Relaxed structures from a DFT study of the ligand transfer F* + NbCl5 → Cl* + NbFCl4, which hands Cl to a top Zn atom (originally bonded to 5 F) on ZnF2(110)

They can include metastable forms and reference structures, such as a clean host or a free molecule. Learned potentials proposed many of the starting structures, and made any amorphous part.

A slab (Cl5F96NbZn48), relaxed in r2SCAN+rVV10 with the first 40 atoms held:
150
Lattice="13.2354 0 0 6.6177 12.4841 0 0 0 27.5" pbc="T T F"
F 0.038 0 6
F 6.654 0 6
F 6.655 3.121 6
F 13.273 3.121 6
F 6.655 6.242 6
F 13.272 6.242 6
F 6.656 9.364 6
F 13.272 9.363 6
F 4.474 1.561 6.997
F 11.092 1.561 6.997
F 4.474 4.682 6.997
F 11.091 4.682 6.997
F 4.474 7.803 6.997
F 11.091 7.803 6.997
F 11.091 10.924 6.997
F 17.709 10.924 6.997
Zn 6.56 1.561 7.133
Zn 13.178 1.561 7.133
Zn 6.56 4.682 7.133
Zn 13.178 4.682 7.133
Zn 6.56 7.803 7.133
Zn 13.178 7.803 7.133
Zn 6.56 10.924 7.133
Zn 13.178 10.924 7.133
F 2.024 1.561 7.246
F 8.642 1.561 7.245
F 8.642 4.682 7.246
F 15.259 4.682 7.246
F 8.642 7.803 7.246
F 15.259 7.803 7.245
F 8.642 10.924 7.246
F 15.259 10.924 7.246
Zn 3.267 0 7.311
Zn 9.885 0 7.311
Zn 3.267 3.121 7.311
Zn 9.884 3.121 7.311
Zn 9.884 6.242 7.311
Zn 16.502 6.242 7.311
Zn 9.884 9.363 7.311
Zn 16.502 9.363 7.311
F 13.078 0.002 8.548
F 13.085 3.135 8.548
F 6.462 3.123 8.56
F 6.461 6.241 8.557
F 13.089 6.246 8.56
F 13.08 9.348 8.551
F 6.454 9.361 8.552
F 13.08 12.483 8.557
F 3.407 0.006 9.258
F 10.012 0.021 9.266
F 3.372 3.128 9.269
F 10.023 3.147 9.288
F 3.366 6.245 9.269
F 10.03 6.216 9.285
F 10.046 9.333 9.258
F 16.607 9.357 9.268
F 1.328 1.544 10.409
F 7.937 10.914 10.414
F 14.555 10.931 10.411
F 7.933 1.567 10.45
Zn 13.228 3.102 10.515
F 7.936 4.681 10.483
F 14.542 4.708 10.5
F 7.929 7.804 10.45
F 14.539 7.788 10.51
Zn 6.609 9.36 10.549
Zn 13.229 9.383 10.523
Zn 9.926 10.926 10.522
Zn 16.538 10.93 10.547
Zn 6.616 12.471 10.545
Zn 6.621 0.012 10.565
Zn 3.307 1.564 10.566
Zn 9.923 1.58 10.595
Zn 6.615 3.125 10.564
Zn 3.304 4.684 10.562
F 5.282 4.679 10.645
Zn 6.614 6.239 10.554
Zn 13.22 6.243 10.555
F 5.281 7.804 10.646
Zn 9.922 7.778 10.579
Zn 16.538 7.804 10.564
F 18.52 10.921 10.647
F 11.918 1.543 10.652
F 5.288 1.561 10.662
Zn 9.926 4.666 10.678
F 11.938 4.694 10.713
F 11.938 7.796 10.729
F 11.919 10.937 10.651
F 9.864 9.395 11.806
F 9.846 12.479 11.844
F 16.431 12.46 11.848
F 3.212 3.13 11.868
F 9.853 3.076 11.928
F 16.462 6.245 11.867
F 9.834 6.268 11.892
F 16.437 9.359 11.865
F 13.445 3.034 12.483
F 6.645 6.241 12.548
F 6.69 9.374 12.545
F 13.434 9.464 12.519
F 6.789 12.435 12.543
F 6.766 0.007 12.575
F 6.695 3.109 12.563
F 13.42 6.267 12.711
F 11.276 4.714 13.568
F 11.282 7.85 13.74
F 11.266 1.506 13.797
Zn 3.33 3.115 13.822
Zn 13.265 4.561 13.808
Zn 3.358 6.23 13.814
Zn 13.28 7.912 13.805
Zn 9.979 9.374 13.759
Zn 16.562 9.356 13.817
Zn 10.004 12.48 13.796
Zn 16.599 12.478 13.799
F 4.605 1.565 13.905
F 8.736 4.659 13.926
Zn 9.96 6.247 13.913
F 8.719 7.882 13.85
F 11.24 10.916 13.896
F 17.821 10.907 13.897
Zn 13.308 1.471 13.951
Zn 6.706 1.575 14.003
Zn 10.044 3.134 13.986
F 4.559 4.661 13.964
Zn 6.692 4.672 13.983
F 4.545 7.806 13.95
Zn 6.67 7.792 13.959
Zn 6.68 10.885 13.99
Zn 13.304 10.959 14.022
F 2.157 1.538 14.101
F 8.784 1.528 14.127
F 15.318 4.717 14.109
F 15.305 7.758 14.14
F 8.777 10.933 14.095
F 15.372 10.905 14.15
F 13.342 3.076 15.024
F 6.619 3.128 15.14
F 6.621 6.242 15.107
F 6.602 9.33 15.125
F 13.22 9.314 15.097
F 6.608 12.435 15.133
F 6.587 0.015 15.157
F 12.737 5.806 15.451
Cl 9.96 6.652 16.237
Cl 10.662 3.472 16.309
Nb 11.874 5.449 17.246
Cl 13.624 4.132 17.834
Cl 12.772 7.447 17.877
Cl 10.677 5.192 19.162

A slab (Cl5F96NbZn48), relaxed in r2SCAN+rVV10 with the first 40 atoms held:
150
Lattice="13.2354 0 0 6.6177 12.4841 0 0 0 27.5" pbc="T T F"
F 0.038 0 6
F 6.654 0 6
F 6.655 3.121 6
F 13.273 3.121 6
F 6.655 6.242 6
F 13.272 6.242 6
F 6.656 9.364 6
F 13.272 9.363 6
F 4.474 1.561 6.997
F 11.092 1.561 6.997
F 4.474 4.682 6.997
F 11.091 4.682 6.997
F 4.474 7.803 6.997
F 11.091 7.803 6.997
F 11.091 10.924 6.997
F 17.709 10.924 6.997
Zn 6.56 1.561 7.133
Zn 13.178 1.561 7.133
Zn 6.56 4.682 7.133
Zn 13.178 4.682 7.133
Zn 6.56 7.803 7.133
Zn 13.178 7.803 7.133
Zn 6.56 10.924 7.133
Zn 13.178 10.924 7.133
F 2.024 1.561 7.246
F 8.642 1.561 7.245
F 8.642 4.682 7.246
F 15.259 4.682 7.246
F 8.642 7.803 7.246
F 15.259 7.803 7.245
F 8.642 10.924 7.246
F 15.259 10.924 7.246
Zn 3.267 0 7.311
Zn 9.885 0 7.311
Zn 3.267 3.121 7.311
Zn 9.884 3.121 7.311
Zn 9.884 6.242 7.311
Zn 16.502 6.242 7.311
Zn 9.884 9.363 7.311
Zn 16.502 9.363 7.311
F 6.469 3.141 8.55
F 6.474 0.002 8.554
F 13.091 3.121 8.552
F 6.473 6.242 8.567
F 13.09 6.242 8.556
F 6.469 9.348 8.554
F 13.091 9.362 8.559
F 19.706 12.482 8.551
F 3.404 3.131 9.267
F 9.971 3.15 9.26
F 3.409 6.239 9.269
F 9.953 6.27 9.286
F 9.956 9.335 9.289
F 16.634 9.355 9.269
F 9.991 12.466 9.265
F 16.614 12.476 9.259
F 7.92 1.544 10.437
F 1.32 1.571 10.451
Zn 3.301 1.559 10.546
Zn 9.915 1.555 10.526
Zn 6.604 3.1 10.521
F 14.561 4.685 10.454
F 14.557 7.803 10.459
Zn 6.599 9.383 10.524
F 7.922 10.939 10.47
F 14.551 10.915 10.47
Zn 13.221 0.015 10.551
F 5.284 1.55 10.609
F 11.901 1.572 10.624
Zn 13.227 3.126 10.552
Zn 3.302 4.682 10.565
F 7.899 4.699 10.564
Zn 9.92 4.703 10.58
F 11.914 4.675 10.633
Zn 6.596 6.243 10.565
Zn 13.218 6.244 10.555
F 7.904 7.786 10.581
Zn 16.533 7.799 10.562
Zn 13.215 9.358 10.565
Zn 9.916 10.909 10.59
F 11.91 10.923 10.636
Zn 16.529 10.917 10.569
F 18.509 10.945 10.611
Zn 13.219 12.471 10.568
F 5.298 4.688 10.7
F 5.292 7.784 10.685
Zn 9.913 7.818 10.683
F 11.909 7.803 10.652
F 3.26 0.03 11.848
F 9.829 0.002 11.847
F 9.813 3.084 11.808
F 3.272 3.129 11.871
F 9.913 6.21 11.889
F 16.486 6.24 11.871
F 16.499 9.349 11.874
F 9.895 9.418 11.922
F 6.639 3.002 12.521
F 13.377 3.12 12.549
F 13.388 6.245 12.545
F 6.598 9.457 12.503
F 0.052 0.057 12.55
F 13.352 9.374 12.565
F 13.307 12.471 12.582
F 6.55 6.217 12.728
F 8.639 7.773 13.616
F 11.195 4.606 13.737
Zn 3.318 0.012 13.803
Zn 9.907 0.002 13.803
Zn 3.332 3.131 13.827
Zn 9.931 3.11 13.761
Zn 6.638 4.561 13.799
F 8.631 4.627 13.838
Zn 16.526 6.252 13.821
F 11.184 7.83 13.822
Zn 6.658 7.923 13.835
Zn 16.571 9.364 13.831
F 11.162 1.549 13.907
Zn 9.959 6.238 13.911
F 17.777 10.939 13.928
F 8.656 10.994 13.935
Zn 6.635 1.523 14.036
F 4.567 1.583 13.981
Zn 13.251 1.595 13.995
F 4.604 4.727 14.038
Zn 13.242 4.688 13.956
F 4.597 7.761 14.023
Zn 13.224 7.812 13.98
Zn 9.876 9.353 13.985
Zn 13.227 10.909 14.013
Zn 6.62 11.007 13.968
F 11.15 10.951 13.997
F 2.109 1.577 14.088
F 8.703 1.566 14.095
F 15.363 4.676 14.092
F 15.355 7.823 14.095
F 15.329 10.919 14.089
F 13.177 0.046 15.146
F 6.599 3.173 15.106
F 13.191 3.152 15.126
F 13.202 6.238 15.099
F 6.507 9.403 15.052
F 13.207 9.351 15.143
F 13.216 12.468 15.172
F 7.207 6.697 15.497
Cl 10.036 5.862 16.225
Cl 9.286 9.027 16.315
Nb 8.113 7.036 17.267
Cl 7.254 5.021 17.898
Cl 6.37 8.339 17.906
Cl 9.343 7.292 19.163

A slab (Cl5F96NbZn48), relaxed in r2SCAN+rVV10 with the first 40 atoms held:
150
Lattice="13.2354 0 0 6.6177 12.4841 0 0 0 27.5" pbc="T T F"
F 0.038 0 6
F 6.654 0 6
F 6.655 3.121 6
F 13.273 3.121 6
F 6.655 6.242 6
F 13.272 6.242 6
F 6.656 9.364 6
F 13.272 9.363 6
F 4.474 1.561 6.997
F 11.092 1.561 6.997
F 4.474 4.682 6.997
F 11.091 4.682 6.997
F 4.474 7.803 6.997
F 11.091 7.803 6.997
F 11.091 10.924 6.997
F 17.709 10.924 6.997
Zn 6.56 1.561 7.133
Zn 13.178 1.561 7.133
Zn 6.56 4.682 7.133
Zn 13.178 4.682 7.133
Zn 6.56 7.803 7.133
Zn 13.178 7.803 7.133
Zn 6.56 10.924 7.133
Zn 13.178 10.924 7.133
F 2.024 1.561 7.246
F 8.642 1.561 7.245
F 8.642 4.682 7.246
F 15.259 4.682 7.246
F 8.642 7.803 7.246
F 15.259 7.803 7.245
F 8.642 10.924 7.246
F 15.259 10.924 7.246
Zn 3.267 0 7.311
Zn 9.885 0 7.311
Zn 3.267 3.121 7.311
Zn 9.884 3.121 7.311
Zn 9.884 6.242 7.311
Zn 16.502 6.242 7.311
Zn 9.884 9.363 7.311
Zn 16.502 9.363 7.311
F 13.083 3.138 8.539
F 13.083 6.23 8.542
F 13.077 9.353 8.549
F 13.077 0.006 8.553
F 6.462 3.125 8.559
F 6.461 6.24 8.559
F 6.46 9.364 8.555
F 13.076 12.482 8.554
F 10.02 0.02 9.263
F 3.354 3.136 9.27
F 10.033 3.161 9.291
F 3.351 6.232 9.271
F 10.036 6.207 9.294
F 10.023 9.337 9.265
F 16.626 9.362 9.264
F 10.017 12.481 9.261
F 1.322 1.546 10.411
F 7.927 1.569 10.445
F 14.551 7.809 10.438
F 7.934 10.916 10.419
F 14.553 10.934 10.41
Zn 13.222 3.084 10.492
F 7.936 4.686 10.497
Zn 13.219 6.272 10.499
F 7.93 7.794 10.451
Zn 13.232 9.389 10.536
Zn 9.921 10.921 10.541
Zn 16.54 10.925 10.545
Zn 6.616 0.01 10.56
Zn 3.309 1.557 10.553
F 5.287 1.558 10.644
Zn 9.916 1.582 10.582
Zn 6.612 3.127 10.562
Zn 3.302 4.684 10.581
F 5.28 4.683 10.643
F 14.53 4.686 10.557
Zn 6.61 6.24 10.564
F 5.286 7.809 10.643
Zn 9.918 7.777 10.594
Zn 16.544 7.805 10.56
Zn 6.618 9.355 10.559
Zn 6.613 12.464 10.554
F 11.918 1.543 10.653
Zn 9.927 4.684 10.705
F 11.957 4.681 10.744
F 11.925 7.818 10.671
F 11.908 10.934 10.661
F 18.525 10.914 10.668
F 9.817 9.391 11.83
F 16.432 12.458 11.831
F 3.204 0.006 11.858
F 3.25 3.105 11.86
F 9.83 3.073 11.915
F 9.85 6.285 11.929
F 16.489 6.258 11.871
F 16.434 9.357 11.864
F 13.441 2.949 12.51
F 13.426 6.387 12.55
F 13.432 9.449 12.535
F 6.739 0.006 12.563
F 6.649 3.115 12.56
F 6.639 6.256 12.563
F 6.736 9.358 12.561
F 6.806 12.43 12.556
F 11.3 4.658 13.509
Zn 13.29 4.653 13.478
F 11.284 1.5 13.729
F 11.292 7.873 13.708
Zn 3.329 0.009 13.812
Zn 3.354 3.12 13.817
F 15.287 4.678 13.84
Zn 3.342 6.237 13.836
Zn 9.97 9.377 13.783
Zn 16.558 9.353 13.818
Zn 16.599 12.471 13.782
F 4.562 1.547 13.933
F 8.732 4.689 13.894
Zn 13.272 7.897 13.881
F 11.211 10.93 13.891
F 17.826 10.914 13.886
Zn 13.275 1.505 13.967
Zn 6.687 1.565 13.988
Zn 9.994 3.125 13.961
Zn 6.693 4.687 13.993
Zn 10.022 6.233 13.991
F 4.541 7.815 13.962
Zn 6.688 7.804 13.99
F 8.766 7.86 14.047
Zn 6.668 10.911 14.001
Zn 13.287 10.952 14.013
F 8.762 1.497 14.05
F 4.534 4.68 14.051
F 15.296 7.75 14.143
F 8.754 10.949 14.128
F 15.37 10.9 14.137
F 2.091 1.604 14.154
F 6.578 0.013 15.142
F 13.208 0.011 15.147
F 6.626 3.121 15.119
F 13.18 3.36 15.075
F 13.013 5.872 15.133
F 6.616 6.249 15.122
F 13.211 9.337 15.127
F 6.58 9.361 15.132
Cl 10.516 3.169 16.231
Cl 10.546 6.253 16.245
Nb 12.576 4.63 16.743
Cl 14.881 5.075 16.945
Cl 13.047 2.672 17.873
Cl 12.211 5.642 18.739

A slab (Cl5F96NbZn48), relaxed in r2SCAN+rVV10 with the first 40 atoms held:
150
Lattice="13.2354 0 0 6.6177 12.4841 0 0 0 27.5" pbc="T T F"
F 0.038 0 6
F 6.654 0 6
F 6.655 3.121 6
F 13.273 3.121 6
F 6.655 6.242 6
F 13.272 6.242 6
F 6.656 9.364 6
F 13.272 9.363 6
F 4.474 1.561 6.997
F 11.092 1.561 6.997
F 4.474 4.682 6.997
F 11.091 4.682 6.997
F 4.474 7.803 6.997
F 11.091 7.803 6.997
F 11.091 10.924 6.997
F 17.709 10.924 6.997
Zn 6.56 1.561 7.133
Zn 13.178 1.561 7.133
Zn 6.56 4.682 7.133
Zn 13.178 4.682 7.133
Zn 6.56 7.803 7.133
Zn 13.178 7.803 7.133
Zn 6.56 10.924 7.133
Zn 13.178 10.924 7.133
F 2.024 1.561 7.246
F 8.642 1.561 7.245
F 8.642 4.682 7.246
F 15.259 4.682 7.246
F 8.642 7.803 7.246
F 15.259 7.803 7.245
F 8.642 10.924 7.246
F 15.259 10.924 7.246
Zn 3.267 0 7.311
Zn 9.885 0 7.311
Zn 3.267 3.121 7.311
Zn 9.884 3.121 7.311
Zn 9.884 6.242 7.311
Zn 16.502 6.242 7.311
Zn 9.884 9.363 7.311
Zn 16.502 9.363 7.311
F 6.456 0 8.554
F 13.083 0.01 8.561
F 6.462 3.124 8.558
F 13.091 3.12 8.567
F 6.462 6.243 8.56
F 13.085 6.234 8.554
F 6.465 9.367 8.559
F 13.08 9.361 8.553
F 3.384 0.003 9.266
F 10.043 0.011 9.257
F 3.38 3.119 9.266
F 10.028 3.148 9.272
F 3.382 6.237 9.266
F 10.023 6.228 9.282
F 10.013 9.347 9.267
F 16.642 9.361 9.26
F 7.931 1.557 10.434
F 14.562 7.811 10.424
F 7.937 10.926 10.435
F 14.556 10.928 10.423
F 1.312 1.572 10.489
Zn 9.925 1.571 10.545
F 7.936 4.686 10.475
F 14.548 4.664 10.493
Zn 13.23 6.253 10.533
F 7.935 7.799 10.453
Zn 9.924 10.919 10.548
Zn 16.545 10.919 10.539
Zn 6.613 0.001 10.554
Zn 3.307 1.559 10.559
Zn 6.617 3.122 10.556
Zn 13.227 3.119 10.576
Zn 3.307 4.68 10.559
Zn 9.927 4.702 10.639
Zn 6.613 6.242 10.563
Zn 9.925 7.788 10.593
Zn 16.544 7.801 10.559
Zn 6.622 9.359 10.564
Zn 13.235 9.37 10.551
Zn 6.614 12.477 10.552
F 5.288 1.558 10.655
F 11.927 1.568 10.709
F 5.288 4.681 10.655
F 11.931 4.671 10.706
F 5.291 7.808 10.662
F 11.919 7.814 10.662
F 11.909 10.925 10.66
F 18.535 10.92 10.672
F 9.817 3.09 11.846
F 9.822 9.383 11.848
F 16.459 9.364 11.848
F 16.455 12.467 11.816
F 3.212 0.004 11.859
F 3.233 3.118 11.858
F 16.465 6.24 11.857
F 9.855 6.275 11.916
F 13.426 6.3 12.516
F 6.684 3.11 12.555
F 6.697 6.254 12.563
F 6.767 9.361 12.57
F 13.404 9.398 12.551
F 6.789 12.448 12.558
F 13.345 12.48 12.555
F 13.41 3.096 12.676
F 11.275 4.642 13.619
Zn 3.334 0.006 13.81
F 11.241 1.511 13.791
Zn 3.355 3.128 13.804
Zn 9.945 3.105 13.817
Zn 3.355 6.249 13.808
F 11.254 7.845 13.823
Zn 9.979 9.367 13.798
Zn 16.611 9.361 13.799
Zn 16.585 12.463 13.766
Zn 13.264 1.5 13.939
F 4.563 1.561 13.935
F 8.733 4.689 13.925
Zn 13.275 4.782 13.876
F 4.61 7.799 13.908
F 11.207 10.937 13.887
F 17.845 10.92 13.884
F 8.732 1.494 13.986
Zn 6.672 1.569 13.981
F 4.579 4.689 13.953
Zn 6.688 4.687 13.98
Zn 10.026 6.225 13.952
Zn 6.704 7.791 14.002
Zn 13.306 7.874 13.967
Zn 6.683 10.897 14.003
Zn 13.293 10.955 13.99
F 2.096 1.586 14.128
F 15.349 4.674 14.063
F 8.777 7.829 14.112
F 15.394 7.816 14.102
F 8.759 10.935 14.136
F 15.384 10.91 14.106
F 6.582 0.021 15.135
F 6.631 3.126 15.124
F 6.629 6.233 15.141
F 13.31 6.297 15.076
F 6.59 9.35 15.146
F 13.22 9.406 15.138
F 19.827 12.48 15.135
Cl 13.074 3.252 15.746
F 10.076 3.056 15.851
Cl 10.569 5.891 16.329
Nb 11.019 3.741 17.409
Cl 11.448 1.597 18.059
Cl 9.226 3.992 18.748
Cl 12.603 4.763 18.673

A slab (Cl5F96NbZn48), relaxed in r2SCAN+rVV10 with the first 40 atoms held:
150
Lattice="13.2354 0 0 6.6177 12.4841 0 0 0 27.5" pbc="T T F"
F 0.038 0 6
F 6.654 0 6
F 6.655 3.121 6
F 13.273 3.121 6
F 6.655 6.242 6
F 13.272 6.242 6
F 6.656 9.364 6
F 13.272 9.363 6
F 4.474 1.561 6.997
F 11.092 1.561 6.997
F 4.474 4.682 6.997
F 11.091 4.682 6.997
F 4.474 7.803 6.997
F 11.091 7.803 6.997
F 11.091 10.924 6.997
F 17.709 10.924 6.997
Zn 6.56 1.561 7.133
Zn 13.178 1.561 7.133
Zn 6.56 4.682 7.133
Zn 13.178 4.682 7.133
Zn 6.56 7.803 7.133
Zn 13.178 7.803 7.133
Zn 6.56 10.924 7.133
Zn 13.178 10.924 7.133
F 2.024 1.561 7.246
F 8.642 1.561 7.245
F 8.642 4.682 7.246
F 15.259 4.682 7.246
F 8.642 7.803 7.246
F 15.259 7.803 7.245
F 8.642 10.924 7.246
F 15.259 10.924 7.246
Zn 3.267 0 7.311
Zn 9.885 0 7.311
Zn 3.267 3.121 7.311
Zn 9.884 3.121 7.311
Zn 9.884 6.242 7.311
Zn 16.502 6.242 7.311
Zn 9.884 9.363 7.311
Zn 16.502 9.363 7.311
F 13.078 3.123 8.548
F 13.085 6.256 8.548
F 6.462 3.119 8.557
F 6.462 6.244 8.56
F 6.461 9.362 8.557
F 13.089 9.367 8.56
F 13.08 12.469 8.551
F 19.689 12.482 8.551
F 3.407 3.127 9.258
F 10.012 3.142 9.266
F 3.372 6.249 9.269
F 10.024 6.268 9.289
F 10.03 9.337 9.285
F 16.601 9.366 9.269
F 10.046 12.454 9.258
F 16.607 12.478 9.268
F 1.319 1.551 10.414
F 7.937 1.568 10.411
F 14.563 4.665 10.409
Zn 6.611 0.02 10.523
Zn 3.308 1.563 10.522
Zn 9.921 1.567 10.547
Zn 13.234 3.108 10.546
F 7.933 4.688 10.45
Zn 13.228 6.223 10.515
F 7.936 7.802 10.482
F 14.542 7.829 10.5
F 7.929 10.925 10.45
F 14.539 10.909 10.509
Zn 19.844 12.481 10.548
F 11.903 1.558 10.647
Zn 6.621 3.133 10.566
Zn 3.307 4.685 10.566
Zn 9.923 4.702 10.595
Zn 6.615 6.246 10.564
F 5.282 7.8 10.645
Zn 16.539 7.804 10.562
Zn 6.614 9.36 10.554
Zn 13.22 9.364 10.555
Zn 9.922 10.899 10.58
Zn 16.538 10.925 10.563
F 18.516 10.924 10.646
F 5.301 1.574 10.651
F 5.288 4.682 10.663
F 11.918 4.664 10.652
Zn 9.926 7.787 10.678
F 11.938 7.815 10.713
F 11.938 10.916 10.729
F 3.247 0.032 11.806
F 3.229 3.116 11.844
F 9.812 3.097 11.849
F 9.853 6.198 11.929
F 16.447 6.25 11.867
F 9.833 9.389 11.893
F 16.462 9.366 11.867
F 16.437 12.48 11.865
F 0.071 0.01 12.545
F 6.815 0.1 12.519
F 13.408 3.072 12.543
F 13.445 6.156 12.482
F 6.646 9.361 12.548
F 6.766 3.128 12.575
F 6.695 6.23 12.563
F 13.421 9.387 12.71
F 11.276 7.836 13.568
F 11.283 10.971 13.738
Zn 3.362 0.011 13.759
Zn 3.386 3.117 13.796
Zn 9.98 3.116 13.799
F 11.266 4.627 13.797
Zn 3.332 6.235 13.822
Zn 13.265 7.682 13.807
Zn 16.592 9.351 13.813
Zn 13.281 11.032 13.805
Zn 16.564 12.477 13.817
F 11.204 1.545 13.896
F 4.623 1.554 13.898
F 4.605 4.684 13.905
F 8.736 7.78 13.928
Zn 9.96 9.368 13.914
F 17.78 10.927 13.95
F 8.719 11.003 13.851
Zn 13.297 1.522 13.99
Zn 6.687 1.596 14.022
Zn 13.308 4.592 13.951
Zn 6.706 4.695 14.003
Zn 10.045 6.255 13.986
F 4.559 7.782 13.963
Zn 6.692 7.793 13.984
Zn 6.67 10.914 13.958
F 2.159 1.569 14.093
F 8.784 4.65 14.127
F 15.393 4.659 14.1
F 15.318 7.837 14.109
F 15.305 10.879 14.14
F 8.755 1.542 14.15
F 13.341 6.197 15.024
F 13.226 3.073 15.133
F 6.615 6.248 15.14
F 6.62 9.364 15.106
F 13.219 12.435 15.096
F 6.6 12.451 15.125
F 6.593 3.136 15.157
F 12.739 8.928 15.449
Cl 9.964 9.777 16.237
Cl 10.664 6.595 16.309
Nb 11.877 8.571 17.245
Cl 13.627 7.254 17.832
Cl 12.777 10.569 17.876
Cl 10.682 8.317 19.162

A slab (Cl5F96NbZn48), relaxed in r2SCAN+rVV10 with the first 40 atoms held:
150
Lattice="13.2354 0 0 6.6177 12.4841 0 0 0 27.5" pbc="T T F"
F 0.038 0 6
F 6.654 0 6
F 6.655 3.121 6
F 13.273 3.121 6
F 6.655 6.242 6
F 13.272 6.242 6
F 6.656 9.364 6
F 13.272 9.363 6
F 4.474 1.561 6.997
F 11.092 1.561 6.997
F 4.474 4.682 6.997
F 11.091 4.682 6.997
F 4.474 7.803 6.997
F 11.091 7.803 6.997
F 11.091 10.924 6.997
F 17.709 10.924 6.997
Zn 6.56 1.561 7.133
Zn 13.178 1.561 7.133
Zn 6.56 4.682 7.133
Zn 13.178 4.682 7.133
Zn 6.56 7.803 7.133
Zn 13.178 7.803 7.133
Zn 6.56 10.924 7.133
Zn 13.178 10.924 7.133
F 2.024 1.561 7.246
F 8.642 1.561 7.245
F 8.642 4.682 7.246
F 15.259 4.682 7.246
F 8.642 7.803 7.246
F 15.259 7.803 7.245
F 8.642 10.924 7.246
F 15.259 10.924 7.246
Zn 3.267 0 7.311
Zn 9.885 0 7.311
Zn 3.267 3.121 7.311
Zn 9.884 3.121 7.311
Zn 9.884 6.242 7.311
Zn 16.502 6.242 7.311
Zn 9.884 9.363 7.311
Zn 16.502 9.363 7.311
F 6.469 0.02 8.55
F 13.091 0 8.552
F 6.474 3.121 8.567
F 13.091 3.121 8.556
F 6.469 6.226 8.554
F 13.091 6.241 8.559
F 6.47 9.361 8.551
F 13.092 9.365 8.554
F 3.404 0.01 9.266
F 9.971 0.029 9.26
F 3.409 3.118 9.269
F 9.952 3.149 9.286
F 3.398 6.234 9.269
F 9.956 6.214 9.289
F 9.991 9.345 9.265
F 16.613 9.355 9.259
F 14.538 10.907 10.438
F 1.326 1.564 10.455
F 14.556 4.682 10.46
Zn 6.599 6.261 10.524
F 7.922 7.818 10.47
F 14.551 7.794 10.47
F 7.937 10.934 10.451
Zn 9.919 10.922 10.546
Zn 16.532 10.918 10.526
Zn 13.222 12.463 10.521
Zn 13.227 0.005 10.552
Zn 3.302 1.561 10.564
F 7.899 1.577 10.564
Zn 9.92 1.582 10.58
F 11.914 1.555 10.633
Zn 6.596 3.122 10.565
Zn 13.218 3.123 10.556
Zn 3.298 4.679 10.562
F 7.904 4.665 10.581
Zn 13.215 6.237 10.566
F 5.274 7.824 10.611
Zn 9.916 7.788 10.59
F 11.91 7.803 10.637
Zn 16.529 7.796 10.569
Zn 6.603 9.378 10.551
Zn 13.219 9.35 10.567
F 11.902 10.913 10.609
F 18.518 10.935 10.624
F 5.297 1.567 10.7
F 5.292 4.662 10.685
Zn 9.913 4.698 10.684
F 11.908 4.682 10.652
F 9.877 9.393 11.848
F 16.445 9.365 11.848
F 16.431 12.448 11.808
F 3.272 0.008 11.871
F 3.251 3.119 11.87
F 9.912 3.088 11.889
F 16.499 6.228 11.874
F 9.895 6.298 11.922
F 13.387 3.124 12.546
F 6.597 6.336 12.503
F 13.255 12.366 12.521
F 6.759 12.483 12.549
F 13.352 6.253 12.565
F 6.67 9.42 12.55
F 13.308 9.35 12.582
F 6.551 3.095 12.727
F 8.639 4.652 13.615
F 11.195 1.485 13.738
Zn 3.332 0.01 13.826
Zn 6.64 1.441 13.801
F 8.632 1.506 13.841
Zn 3.293 3.13 13.82
F 11.184 4.709 13.82
Zn 6.658 4.802 13.834
Zn 3.336 6.243 13.832
Zn 9.933 9.375 13.803
Zn 16.522 9.364 13.803
Zn 16.55 12.472 13.761
Zn 9.958 3.117 13.91
F 4.54 7.819 13.928
F 8.655 7.872 13.934
F 17.779 10.91 13.908
F 4.605 1.605 14.039
Zn 13.242 1.567 13.956
F 4.598 4.639 14.022
Zn 13.224 4.691 13.981
Zn 9.877 6.232 13.985
F 11.149 7.831 13.996
Zn 13.226 7.788 14.013
Zn 6.619 7.886 13.968
F 11.183 10.946 13.982
Zn 13.251 10.886 14.036
Zn 6.633 10.957 13.994
F 2.129 1.555 14.091
F 15.356 4.701 14.096
F 15.328 7.796 14.091
F 8.725 10.941 14.087
F 15.32 10.93 14.095
F 13.188 0.03 15.125
F 6.598 0.051 15.107
F 13.204 3.117 15.1
F 13.198 6.231 15.144
F 6.505 6.282 15.052
F 6.56 9.409 15.146
F 13.217 9.347 15.172
F 7.208 3.574 15.494
Cl 10.039 2.747 16.226
Cl 9.283 5.908 16.314
Nb 8.112 3.915 17.265
Cl 7.256 1.898 17.894
Cl 6.365 5.215 17.902
Cl 9.338 4.176 19.164
